Computed values

alpha-quartz SiO2 in P3221, interstitial O, charge +1, spin 1/2, about C1 symmetry, nucleus: Si with 4 O at 1.58 to 1.77 Å, 2.65 Å from the atom with the most spin by r2SCAN on HSE06 geometries (remark: the isotropic part lacks core polarization) => isotropic part of the ²⁹Si hyperfine tensor 15.3 MHz, b(²⁹Si) (A∥ = a + 2b) -0.47 MHz
gas-phase reaction ZnMeF → ZnF + Me by a collision-limit estimate on r2SCAN-D4//PBE0-D3(BJ) (remark: not checked against measurements) => log10 of the upper limit to the high-pressure-limit rate constant (s⁻¹) at 200 °C -15.4, log10 of the upper limit to the high-pressure-limit rate constant (s⁻¹) at 300 °C -9.6, log10 of the upper limit to the high-pressure-limit rate constant (s⁻¹) at 400 °C -5.5
free-standing (112) slab of tetragonal (P42/nmc) HfO2 with 8 cation layers, 3.6 x 3.6 x 5.2 Å reference cell for hkl, uncovered surfaces by r2SCAN+rVV10 (remark: this method missed its lab check; it may have no barrier to the lower form; only metastable) => relative change in interlayer spacing from the bulk value for cation layers 7 and 8 (layer 1 at the face with the higher vacuum level) -24.3 %
Gd/Nb co-substituted Pca2₁ ZrO2 (Gd on 6.25% of cation sites, Nb on 6.25% of cation sites), cell and ions relaxed to zero stress, single Zr28Gd2Nb2O64 SQS cell by PBEsol (remark: not checked against measurements) => one third of the trace of the optical dielectric tensor 5.58